Computed values

Task: estimate the PBE result for a (11-20) film of InGaNAs (about 7 Å thick (on the ordered crystal's own axes)).
Answer: ionization energy 4.6 eV

Task: estimate the r²SCAN+D3(BJ) result for a 2D slab of In2SeS (P3m1) (1L) (remark: doubtful).
Answer: ionization energy 6.6 eV

Task: estimate the r2SCAN result for a (010) slab of In2AlP3 (Cc) (d_slab = 7.0 Å).
Answer: ionization energy 5.6 eV

Task: estimate the r2SCAN result for a (11-20) slab of InGaNSb (R3m) (d_slab = 5.8 Å).
Answer: ionization energy 4.8 eV

Task: estimate the HSE06 result for the Cr_{Si}⁰ defect in a sheet of CrSiTe3 (simulation box of 30 atoms) (remark: doubtful).
Answer: ionization energy 5.6 eV

Q: What does PBEsol give for a 2D slab of As2Se3?
A: The ionization energy is 5.2 eV.

Q: What does PBE give for a (11-20) slab of Cd2SSe (R-3m) (d_slab = 4.0 Å)?
A: The ionization energy is 5.4 eV.

Q: What does PBEsol give for a (11-20) slab of CuInO2 (P3m1) (d_slab = 7.0 Å)?
A: The ionization energy is 4.7 eV.

Q: What does PBEsol give for a (11-20) slab of B2NP (R3m) (d_slab = 8.7 Å)?
A: The ionization energy is 4.9 eV.

Task: estimate the PBE result for a 2D slab of BiSbTe3.
Answer: ionization energy 5.2 eV

Task: estimate the PBE+D3(BJ) result for a 2D slab of α-HgI2 (P42/nmc) (thickness of 2 layers).
Answer: ionization energy 6.0 eV

Task: estimate the PBE result for a (10-10) slab of MgCd2Zn3O6 (P31m) (d_slab = 5.1 Å).
Answer: ionization energy 5.8 eV

Task: estimate the PBE result for a (010) slab of baddeleyite-type HfO2 (d_slab = 7.7 Å).
Answer: ionization energy 3.7 eV

Q: What does PBE give for a (11-20) slab of LiGaSe2 (R3m) (d_slab = 8.1 Å)?
A: The ionization energy is 5.8 eV.

Task: estimate the WC result for the (110) surface of AgTaS3 (Cmcm) (13.0 Å film).
Answer: ionization energy 5.4 eV

Task: estimate the revPBE+D3(BJ) result for a (11-20) slab of ZnSiN2 (P3m1) (d_slab = 9.1 Å).
Answer: ionization energy 5.0 eV